{"formula": "LaTe2S", "sg": "Cmcm, No. 63", "xc": "r²SCAN+rVV10", "average Bader volume of La [Å^3]": 21.5, "average Bader volume of Te [Å^3]": 32.1, "average Bader volume of S [Å^3]": 29.0}
{"formula": "BaMg2In2", "sg": "P4/mmm", "xc": "r²SCAN", "plasma energy ħω_p [eV]": 4.61, "root-mean-square Fermi velocity [×10⁵ m/s]": 7.35, "ρλ [×10⁻¹⁶ Ω m²]": 17.6, "minimum unscreened plasma frequency [eV]": 4.38, "plasma frequency along the direction where it is highest [eV]": 5.04, "ρλ product along the best axis [×10⁻¹⁶ Ω m²]": 17.0}
{"formula": "C32H20N4", "sg": "P-1, No. 2", "xc": "r²SCAN", "r2SCAN band gap without spin-orbit coupling [eV]": 1.78}
{"formula": "U3F12·H2O", "sg": "Cm", "xc": "r²SCAN+U", "average Bader volume of U [Å^3]": 15.4, "average Bader volume of O [Å^3]": 17.5, "average Bader volume of H [Å^3]": 1.9, "average Bader volume of F [Å^3]": 14.2}
{"formula": "SnIrFeTi", "sg": "F-43m, No. 216", "xc": "r²SCAN", "ε″ (interband, 3 eV)": 21, "ε″ (interband, 5 eV)": 12}
{"formula": "Pt4La2Si3Sb", "sg": "P-4m2, No. 115", "xc": "r²SCAN", "width of the hyperbolic region [eV]": 0.00, "mean interband ε″ (800–2500 nm)": 27}
{"formula": "TlRbBr2", "sg": "P4/mmm, No. 123", "xc": "r²SCAN shifted to the HSE06 gap+SOC", "ordinary-ray index of refraction at a wavelength of 589 nm": 2.22, "refractive index n in the crystallographic c direction at λ = 589 nm": 2.20}
{"formula": "Pt2Rh3Co3", "sg": "Pmmm, No. 47", "xc": "r²SCAN", "magnetic moment [μB per atom]": 1.15}
{"formula": "Al2GaAg4", "sg": "P3m1, No. 156", "xc": "r²SCAN", "maximum ρλ over the transport axes [×10⁻¹⁶ Ω m²]": 18.7}
{"formula": "TaTiFeO6", "sg": "P42nm, No. 102", "xc": "r²SCAN+U", "electric field gradient (EFG) Vzz at tantalum nuclei [×10²¹ V/m²]": -13.6, "quadrupole asymmetry parameter for tantalum": 0.71, "Ta NQCC (absolute value) [MHz]": 1044, "highest zero-field quadrupole resonance frequency of the Ta nuclei [MHz]": 212}
{"formula": "Cu6Pd5Fe", "sg": "Immm, No. 71", "xc": "r²SCAN", "plasma energy ħω_p [eV]": 4.91, "root-mean-square Fermi velocity [×10⁵ m/s]": 4.90, "ρλ [×10⁻¹⁶ Ω m²]": 12.2, "minimum unscreened plasma frequency [eV]": 4.60, "plasma frequency along the direction where it is highest [eV]": 5.15, "ρλ product along the best axis [×10⁻¹⁶ Ω m²]": 10.6}
{"formula": "BiLa2Se", "sg": "R-3m, No. 166", "xc": "r²SCAN+rVV10", "average Bader volume of La [Å^3]": 24.5, "average Bader volume of Bi [Å^3]": 44.6, "average Bader volume of Se [Å^3]": 34.9}